TM gives the point defect Pb_Pt in Pt2Sn3 [P6_3/mmc] (dopant: Pb, 25%) a N(E) within ~0.4 eV of EF of 0.401 states/eV per atom.